Computed values

* indium gallium zinc oxide (R3m), niobium at the gallium position (NbGa): r2SCAN with HSE06 band edges + a polaron self-interaction correction (remark: such peaks were too low in GaN) emission peak energy for radiative hole capture in charge state +1 1.95 eV
* 3R-MoS2 (R3m), H on S's site, on the 3a site with 3 Mo neighbours at a mean 2.40 Å: r2SCAN+rVV10 with HSE06 band edges (remark: such peaks were too low in GaN; this method missed its lab check on levels) emission peak energy for radiative hole capture in charge state -1 0.74 eV